alpha-GaAgO2 in No. 166 by r²SCAN+rVV10 -> cohesive energy E_coh 4.44 eV atom⁻¹
Ba3P3O10Cl in No. 29 by r2SCAN -> cohesive energy E_coh 5.65 eV atom⁻¹
cubic CaF2, on the r2SCAN structure by diffusion Monte Carlo -> cohesive energy E_coh 5.41 eV atom⁻¹ [lab value: cohesive energy 370.6 kcal/mol]
Sn7Ru3 in No. 229 by r2SCAN -> cohesive energy E_coh 4.30 eV atom⁻¹
SiP2O7 in Pa-3 by r2SCAN -> cohesive energy E_coh 5.60 eV atom⁻¹
CdCs2Ge3S8 in No. 19 by r2SCAN -> cohesive energy E_coh 3.53 eV atom⁻¹
MnSO4 in Cmcm by r2SCAN -> cohesive energy E_coh 4.62 eV atom⁻¹
Cu3CdTi4O12 in Im-3 by r²SCAN+rVV10 -> cohesive energy E_coh 5.77 eV atom⁻¹
eitelite Na2MgC2O6 by r²SCAN+rVV10 -> cohesive energy E_coh 5.40 eV atom⁻¹
Ga3Rh in No. 136, on the r2SCAN structure by RPA -> cohesive energy E_coh 3.89 eV atom⁻¹
geikielite (TiMgO3), on the r2SCAN structure by RPA -> cohesive energy E_coh 5.86 eV atom⁻¹
tetragonal PtS by r2SCAN -> cohesive energy E_coh 4.84 eV atom⁻¹ [lab value: cohesive energy 4.83 eV per atom]
AlTa4C3 MAX phase by r²SCAN+rVV10 -> cohesive energy E_coh 8.13 eV atom⁻¹
Be4B in No. 129 by r2SCAN -> cohesive energy E_coh 4.29 eV atom⁻¹
delta-NaAsSe2 by r2SCAN -> cohesive energy E_coh 2.90 eV atom⁻¹
hexagonal Ni2P by r2SCAN -> cohesive energy E_coh 4.72 eV atom⁻¹